Simulation summary

Formula; System; Theory; Remark; Result
OH-terminated amorphous SiO2 (4.1 OH nm⁻²); "reaction O-H* + Ta(NtBu)(NMe2)3 → O-Ta(NtBu)(NMe2)2* + HNMe2 (Ta(NtBu)(NMe2)3 = (tert-butylimido)tris(dimethylamido)tantalum) at a full inhibitor layer of (dimethylamino)trimethylsilane (bound by SiMe3(NMe2) + H* → SiC3H9* + C2H7N; 2.8 per nm²), lateral cell area: 1.45 nm²"; HSE06-D3(BJ)//r²SCAN+rVV10; "not checked against measurements; from a constrained structure, not a true saddle; one patch of a glass that a learned potential made; the slab has a lower form"; "ETS relative to the separated reactants 1.42 eV; activation barrier relative to the adsorbed state 2.19 eV; ΔE‡ shift of the TS level by the inhibitor (inhibited − uninhibited, best site on each) 2.81 eV"
hydroxylated wurtzite ZnO(0001) (5.6 bridging OH/nm²); "reaction HfCl4 → HfCl3* + Cl* at a full inhibitor layer of (dimethylamino)trimethylsilane (bound by SiMe3(NMe2) + H* → SiC3H9* + C2H7N; 2.8 per nm²), lateral cell area: 1.44 nm²"; ωB97M-V//r²SCAN+rVV10; "not checked against measurements; the polar slab has an unscreened field"; "ETS relative to the separated reactants 0.50 eV; activation barrier relative to the adsorbed state 0.87 eV"
bare Ru(0001); "reaction Si(NCO)4 → Si(NCO)3* + NCO* at a full inhibitor layer of (dimethylamino)trimethylsilane (bound by SiMe3(NMe2) → SiC5H14N* + ½ H2; 1.9 per nm²), less one molecule per cell,, 1.57 nm² cell"; optB88-vdW//r²SCAN+rVV10; "not checked against measurements; an unconfirmed saddle"; "ETS relative to the separated reactants -1.79 eV; activation barrier relative to the adsorbed state 1.52 eV; ΔE‡ shift of the TS level by the inhibitor (inhibited − uninhibited, best site on each) -0.56 eV"
OH-terminated amorphous HfO2 (6.7 OH nm⁻²); "reaction Hf(NMe2)4 → HfC8H24N4(H)* (in which the surface's O-H bond parts, with what it took from the surface in brackets; Hf(NMe2)4 = tetrakis(dimethylamido)hafnium) at a full inhibitor layer of FC6H4NH2 (bound by FC6H4NH2 + OH* → C6H5NF* + H2O; 3.3 per nm²), less one molecule per cell,, lateral cell area: 1.19 nm²"; rev-vdW-DF2//r²SCAN+rVV10; "not checked against measurements; from a constrained structure, not a true saddle; one patch of a glass that a learned potential made"; ETS relative to the separated reactants -0.96 eV
OH-terminated amorphous Al2O3 (7.2 OH nm⁻²); "reaction O-[C8H11O2Si]* + MoCl5 → O-MoCl4* + [C8H11O2Si]Cl at a full inhibitor layer of trimethoxy(phenyl)silane (bound by SiPh(OMe)3 + H* → SiC8H11O2* + CH4O; 1.8 per nm²), lateral cell area: 1.11 nm²"; rev-vdW-DF2//r²SCAN+rVV10; "not checked against measurements; an unconfirmed saddle; one patch of a glass that a learned potential made; the slab has a lower form"; "ETS relative to the separated reactants 0.15 eV; activation barrier relative to the adsorbed state 0.93 eV"
amorphous Si3N4 with 4.3 NH2 and 4.3 NH per 100 Å² of surface; "reaction N-H* + Ru(EtCp)2 → N-Ru(EtCp)* + EtCpH (Ru(EtCp)2 = bis(ethylcyclopentadienyl)ruthenium) at a full inhibitor layer of octylphosphonic acid (bound by OctPO3H2 + NH2* → PC8H18O3* + NH3; 4.3 per nm²), lateral cell area: 1.16 nm²"; optB88-vdW//r²SCAN+rVV10; "not checked against measurements; from a constrained structure, not a true saddle; its edge-sharing tetrahedra may be unusually reactive; one patch of a glass that a learned potential made; other bonds change too; the slab has a lower form"; "ETS relative to the separated reactants 7.63 eV; activation barrier relative to the adsorbed state 8.45 eV; ΔE‡ shift of the TS level by the inhibitor (inhibited − uninhibited, best site on each) 6.33 eV"
bare Cu(111); "reaction Hf(NMe2)4 → C8H23HfN4* + H* (by C-H scission; Hf(NMe2)4 = tetrakis(dimethylamido)hafnium) at a full inhibitor layer of octylphosphonic acid (bound by OctPO3H2 → PC8H18O3* + ½ H2; 5.4 per nm²), 1.48 nm² cell"; r²SCAN+rVV10; "not checked against measurements; a structure isn't fully relaxed; a surface atom is drawn up, over an unknown barrier; from a constrained structure, not a true saddle; its electronic state is in doubt; the inhibitors move aside, over an unknown barrier"; "ETS relative to the separated reactants 5.00 eV; activation barrier relative to the adsorbed state 5.55 eV"
W(110) (clean surface); "reaction [C2H5O]* + Mo(cht)(CO)3 → [C2H5O]Mo(cht)(CO)2* + CO (Mo(cht)(CO)3 = tricarbonyl(cycloheptatriene)molybdenum) at a full inhibitor layer of ethanol (bound by EtOH → C2H5O* + ½ H2; 6.7 per nm²), lateral cell area: 1.48 nm²"; r²SCAN+rVV10; "not checked against measurements; from a constrained structure, not a true saddle"; "ETS relative to the separated reactants 4.09 eV; activation barrier relative to the adsorbed state 4.72 eV"